scheelite-type hafnium silicate, (110) biaxial strain, ε∥ = +2.4%, ε⊥ = 0 by r²SCAN => lowest zone-center optical phonon frequency (negative if imaginary) 130.9 cm⁻¹, ⟨ε∞⟩ 4.045, directionally averaged long-wavelength refractive index 2.011 [experiment: unstrained HfSiO4 (phase not stated): electronic permittivity = 3.8]
GaInSTe (No. 164), -1% equibiaxial strain in (0001) by PET-MAD-S 1.6+D3(BJ) (machine-learned potential) => lowest zone-center optical phonon frequency (negative if imaginary) 20.82 cm⁻¹
Na2LiTaS4 (P-42m) by PET-OMat-S+D3(BJ) (machine-learned potential) => lowest zone-center optical phonon frequency (negative if imaginary) 21.44 cm⁻¹
RuSrBa₂O₆ (No. 87), (001) biaxial strain, ε∥ = -1.5%, ε⊥ = 0 by PBEsol (remark: not the ground state) => lowest zone-center optical phonon frequency (negative if imaginary) 60.58 cm⁻¹
Hg₃Mg₅S₈ (No. 156) by PET-OMat-S (machine-learned potential) => lowest zone-center optical phonon frequency (negative if imaginary) 18.86 cm⁻¹
In₄CuAu (No. 123), -0.5% equibiaxial strain in (110) by PET-MAD-S 1.6 (machine-learned potential) => lowest zone-center optical phonon frequency (negative if imaginary) 55.93 cm⁻¹
AlPd₂V (No. 225) by HSE06 (remark: not the ground state) => lowest zone-center optical phonon frequency (negative if imaginary) 107.5 cm⁻¹
LiSr2CuO4 (P4/mmm) by optB86b-vdW => lowest zone-center optical phonon frequency (negative if imaginary) 114.4 cm⁻¹
MgBe2ZnS4 (P-42m), -1% biaxial strain in the (001) plane by SevenNet-0 (machine-learned potential) => lowest zone-center optical phonon frequency (negative if imaginary) 110.1 cm⁻¹
L21 Cu₂MnSb by r²SCAN => lowest zone-center optical phonon frequency (negative if imaginary) 99.64 cm⁻¹
CoIn2 (I4/mcm) by HSE06 (remark: doubtful) => lowest zone-center optical phonon frequency (negative if imaginary) 17.71 cm⁻¹
Ba₂LiNTe (No. 123) by PBEsol (remark: doubtful: two programs disagree under PBEsol) => lowest zone-center optical phonon frequency (negative if imaginary) -40.98 cm⁻¹